formula  space group  functional  result  experiment
orthorhombic sodium perchlorate  Cmcm, no. 63  HSE06  calculated direct band gap 7.85 eV  -
BiMnO₃ (bismuth manganite)  P2₁/c, no. 14  r2SCAN+U  mass density 8.44 g/cm^3; formation energy ΔEcp relative to the most competing phases 35 meV per atom  BiMnO3 (perovskite): density 8.43 g/cm³ (from unit-cell volume)